Computed values

Q: What does HSE give for La on Hf's site next to Ta on Hf's site in HfZrO4 [Pc] (polar orthorhombic phase, Hf and Zr in alternate (001) planes, charge -1, spin 1/2, about C1 symmetry, nucleus: Hf with 7 O at 2.04 to 2.27 Å, 5.11 Å from the atom with the most spin) (remark: hardly checked against measurements for such a metal; the isotropic part lacks core polarization)?
A: The isotropic component of the ¹⁷⁷Hf hyperfine tensor is 1.11 MHz and the ¹⁷⁷Hf anisotropic hyperfine parameter b (A∥ = a + 2b) is 0.03 MHz.

Task: estimate the RPBE result for a single Co adatom on Cu(100) with Ta in a quarter of its top layer (remark: the same calculation in r2SCAN+rVV10 missed its lab check on metal adatoms; a lower site may have been missed; the adatom is metastable, as it's lower once it enters or rearranges the surface; the adatom is partly embedded, or the surface buckles under it; the added element's arrangement is assumed).
Answer: energy of adsorption from the free atom (negative for stable adsorption) -4.470 eV

Q: What does r²SCAN give for an In atom (bonded to 6 O; 3.74 Å from the defect) at an O vacancy with one H 4.1 Å away (charge -1; as H on metal; the missing O was bonded to 1 In and 3 Zn; the metals nearest to the vacant site are In at 1.4 Å, Zn at 1.8 Å, Zn at 2.1 Å, Zn at 2.7 Å and Zn at 3.3 Å) in a-In-Zn-O (cation ratio In:Zn = 1:3) (remark: such values missed their lab check, which had only other elements; a learned potential made the glass; it may ionize in a larger cell; metals trap two of the electrons, and in HSE06 such forms are almost never as stable as charge +1)?
A: The C_Q(¹¹⁵In) is 70 MHz and the electric field gradient asymmetry parameter is 0.67.

Q: What does r²SCAN give for a free-standing 2.99 nm thick (0001) film of Ru [P63/mmc] (14 atomic layers, with 7.9 F atoms/nm² adsorbed in an ordered layer on the top face, 300 K, current along [11-20], by projection on atomic spheres)?
A: The percentage of ballistic conductance due to states more than 75% localized within 5 Å of the surface is 3 %.

Q: What does r2SCAN on HSE06 geometries give for a nearest-neighbor Co_{i}–Sn_{Si} pair in Si (charge +1, spin 1, about C2v symmetry, nucleus: Si with 4 Si at 2.35 to 2.39 Å and 1 Co at 2.76 Å, 2.76 Å from the atom with the most spin, mean of 4 alike)?
A: The spin-up minus spin-down electron count in the atom's Voronoi cell is -0.002 electrons.

Q: What does GGA-PBEsol give for a single Ti atom adsorbed on Pt(111) at a biaxial strain of −1.5% (remark: the same calculation in r2SCAN+rVV10 missed its lab check on metal adatoms)?
A: The energy of adsorption from the free atom (negative for stable adsorption) is -7.252 eV.

Task: estimate the PBE0-D3(BJ) on r2SCAN+rVV10 geometries result for the reaction Hf-O + HCl → Hf-Cl + H-O of one molecule with one Hf-O bond in amorphous HfAl2O5 (at one 2.11 Å bond picked as typical, with the attacked Hf bonded to 7 O, and the leaving O to 2 Al and 1 Hf at angles of 100° and 101° to the bond) (remark: the same calculation in r2SCAN+rVV10 missed its lab check on reaction energies; a learned potential made the glass; other bonds change too; the search is unsure in glasses with a metal; the molecule falls apart with no barrier; the attacked bond doesn't fully break).
Answer: net reaction energy E_rxn (reference: molecule in vacuum and empty glass matrix, negative values favorable) 1.68 eV

Task: estimate the rev-vdW-DF2 result for *CH3CH2I → *CH3CHI + *H on Mo(110) predosed with bromine to 5.3 atoms nm⁻² (surface cell area 1.12 nm²) (remark: not checked against measurements; an adsorbed state may be short-lived).
Answer: surface reaction energy ΔE, each adsorbate in its own cell 2.17 eV

Task: estimate the r²SCAN result for a Ga atom (bonded to 4 O; 3.22 Å from the defect) at an O vacancy holding two H (charge 0; as two H on metals; the missing O was bonded to 3 Ga; nearest metals Ga at 1.7 Å, Ga at 2.1 Å, Ga at 2.9 Å, Ga at 3.2 Å and Ga at 3.5 Å) in glassy Ga2O3 (remark: not checked against measurements; a learned potential made the glass; with the core hole its sign may differ).
Answer: initial-state Ga 1s core-level shift (CLS) from the mean Ga binding energy in the defect-free film 0.07 eV and initial-state Ga 1s core-level shift (CLS) from the same atom's binding energy in the pristine structure 0.30 eV

Task: estimate the ωB97M-V/SMD//B3LYP-D4 result for the first transition state in the aqueous cleavage of the Si-O bond of Si(CF3)(OH)2-OSiH3 (a cluster model of a low-k film or a silane's monolayer) by HF with H3O⁺ (3 further explicit waters, etchant at 1 mol/L, its parts already together, associative path; at this point: Si-F forms and H transfer).
Answer: Wiberg bond order (WBO) of the silicon–oxygen bond to the leaving group 0.76, IAO net charge q(Si) of the central atom 1.77 e, IAO partial charge of the leaving oxygen atom -1.00 e and Wiberg index of the developing Si···F bond 0.17

Task: estimate the LAK on r2SCAN geometries result for an O atom (bonded to 4 In; 2.80 Å from the defect) at an O vacancy with one H 2.1 Å away (charge -1; as H on metal; the missing O was bonded to 3 In; the metals nearest to the vacant site are In at 1.6 Å, In at 1.8 Å, In at 2.1 Å, In at 3.6 Å and In at 3.8 Å) in glassy In2O3 (remark: such values missed their lab check; a learned potential made the glass; it may ionize in a larger cell; metals trap two of the electrons, and in HSE06 such forms are almost never as stable as charge +1).
Answer: C_Q (e²qQ/h) of ¹⁷O 1.95 MHz

Task: estimate the r²SCAN result for an O atom (bonded to 2 Ga and 1 Zn; 1.85 Å from the defect) at an O vacancy (charge +2; the missing O was bonded to 2 Ga and 1 Zn; nearest metals Ga at 1.6 Å, Ga at 2.0 Å, Zn at 2.4 Å, Ga at 3.3 Å and Zn at 3.3 Å) in amorphous In-Ga-Zn oxide (In:Ga:Zn = 1:3:6) (remark: not checked against measurements; a learned potential made the glass; includes a lasting rearrangement of the glass; without the cell's charged background, about 0.2 eV higher per unit of positive charge; with the core hole its sign may differ).
Answer: initial-state O 1s core-level shift (CLS) from the mean O binding energy in the defect-free film 0.58 eV and initial-state O 1s core-level shift (CLS) from the same atom's binding energy in the pristine structure 0.20 eV

Q: What does r²SCAN give for a regular Si-O bond near the interface of amorphous Al2O3 on amorphous SiO2 (0.4 Å into the amorphous Al2O3 from interface 1, total charge 0, reaction: Si-O + HF → Si-F + H-O) (remark: one path at one site in one model; an end point may not be fully relaxed; not checked against measurements)?
A: The initial-state energy, EIS, with the lone neutral site and HF in the gas phase as the energy zero is -0.45 eV, the transition-state energy relative to the isolated neutral site and gas-phase HF is 1.49 eV and the final-state energy relative to the isolated neutral site and gas-phase HF is 0.70 eV.

Task: estimate the r2SCAN-D4/SMD//B3LYP-D4 result for the aqueous cleavage of the Si-N bond of Si(NH2)2(OH)-NH2 (a cluster model of silicon nitride) by HO2⁻ (keeping its O-O bond) (3 further explicit waters, etchant at 1 mol/L, an alternative to the lowest path found, associative path) (remark: this method missed its lab check; ωB97M-V's Si-N barriers are far below those from measured etch rates).
Answer: Gibbs free energy barrier at 25 °C (largest rise from the reactants or any preceding minimum) 39.2 kJ/mol

Task: estimate the r2SCAN+rVV10 result for one CO2 molecule in TiSi2O6 with an amorphous structure (lowest-energy interstitial site of one cell, centre 3.13 Å from the nearest pristine host atom, shortest contact with the host O···Ti 2.54 Å, static configuration) (remark: a learned potential made the glass; for the intact gas, which may also react with the glass).
Answer: harmonic vibrational frequency of the guest's 7th highest mode with the glass atoms frozen 80 1/cm, harmonic vibrational frequency of the guest's 8th highest mode with the glass atoms frozen 80 1/cm and harmonic vibrational frequency of the guest's 9th highest mode with the glass atoms frozen 60 1/cm

Q: What does LAK on r2SCAN geometries give for InAlP2 (space group P-4m2) in which Si replaces 6.25% of the In atoms (6.8×10²⁰ cm⁻³) (non-SOC calculation, ordered alloy host at its undoped r2SCAN lattice constants, periodic neutral impurity array) (remark: the same calculation in HSE06 missed its lab check; the sampled k-points may miss some valleys)?
A: The electron optical effective mass (undoped host, same electron concentration, jellium background) is 0.463 m_0 and the unscreened free-carrier plasma energy of the undoped crystal with as many electrons and a uniform neutralising background is 1.42 eV.